{"formula": "MoNb₅C₃N₃", "sg": "#156", "case": "neutral N monovacancy (V_N) (site 1 of 3), 48-atom cell", "xc": "r2SCAN meta-GGA", "electronic density of states near the Fermi level (within about 0.4 eV) [states/eV per atom]": 0.371}